* Cu2Lu3LiS6 in P31m: r2SCAN enthalpy of formation -1.72 eV per atom